DFT results

PET-MAD-S 1.6+D3(BJ) (machine-learned potential) run on SbNbO₄ [Cmc2₁, No. 36], ε_biax = +1.6% in the (001) plane finished: strain energy per atom = 4.715 meV/atom, average in-plane stress (tensile positive) = 3.416 GPa
r2SCAN+SOC run on PbZn₃S₂Te₂ [R3m, No. 160], lattice parameters set to CdZn₃S₂Te₂ values finished: computed band gap = 0.57 eV
BEEF-vdW run on In₂Ga₃BP₆ [Pmm2, No. 25] finished: mh* (harmonic average over directions) = 0.247 m₀
GGA-PBEsol run on Au3Cu5 [Cmmm], at 9 GPa finished: min. optical phonon freq. at Γ (imag. as negative) = 69.06 cm-1
PET-OMAD-S (machine-learned potential) run on ordered LuTa₀.₅Nb₀.₅Se₄ [C2, No. 5] finished: average volume per atom = 23.2 Å3/atom
GGA-PBEsol run on CsMgZn3As3 [Pmm2] (remark: doubtful: the gap is so narrow that the bands may be inverted) finished: electron effective mass m* = 0.19 m₀
rVV10 run on TaF4 [I4/mmm], -1% biaxial strain in the (001) plane finished: computed band gap = 0.00 eV
HSEsol+SOC run on Rh₃CuAl₂ [P4/mmm, No. 123] finished: computed band gap = 0.00 eV